Simulation summary

When the band of the bend of GeH bonded to three Ge (10 modes per cell) at the reacting site before the step Ge-H* + Hf(NEtMe)4 → Ge-Hf(NEtMe)3* + HNEtMe on H/Ge(100)-(2×1) at 1 ML coverage (one H on each dimerized Ge) (1.3 nm² per periodic cell) is calculated with r2SCAN+rVV10, the min. harmonic freq. in the band is 540 cm⁻¹ and the max. harmonic freq. in the band is 563 cm⁻¹.

When the band of the Mo-F stretch of F bonded to Mo (2 modes per cell) at the reacting site before the step O-MoF5* + H2O → O-MoF4(OH)* + HF (earlier: MoF6 binds at O-H and loses F as HF) on hydroxylated α-Al2O3(0001) surface with 15.3 bridging OH groups per nm² (1.4 nm² per periodic cell) is calculated with r2SCAN+rVV10 (remark: such values missed their lab check in r2SCAN+rVV10), the min. harmonic freq. in the band is 676 cm⁻¹, the max. harmonic freq. in the band is 706 cm⁻¹, the band position in the harmonic approximation with the electric vector perpendicular to the surface is 682 cm⁻¹ and the ν̃_harm for in-plane polarised light is 693 cm⁻¹.

When the band of the bend of OH bonded to Si (2 modes per cell) at the reacting site before the step O-H* + MoO2Cl2 → O-MoO2Cl* + HCl on dimerized Si(100)-(2×1) slab with one Si–OH and one Si–H bond per dimer (all Si–OH on the same side of the row) (1.2 nm² per periodic cell) is calculated with r2SCAN+rVV10, the min. harmonic freq. in the band is 878 cm⁻¹, the max. harmonic freq. in the band is 903 cm⁻¹, the band position in the harmonic approximation with the electric vector perpendicular to the surface is 889 cm⁻¹ and the ν̃_harm for in-plane polarised light is 895 cm⁻¹.

We ran r2SCAN+rVV10 on the band of the Si-O stretch of OH bonded to Si (mixed with the motion of the slab's own bonds; the lower in wavenumber of 2 such; 11 modes per cell) on (0001) face of 4H-SiC with each surface silicon capped by a single OH group (1.0 nm² per periodic cell) (remark: an idealized termination) and found that its min. harmonic freq. in the band is 839 cm⁻¹ and its max. harmonic freq. in the band is 868 cm⁻¹.